Calculated properties

Formula, Symmetry, Theory, Volume per atom [Å³/atom]
Mg2Mn2Nb2O9, P-3c1, r²SCAN, 11.2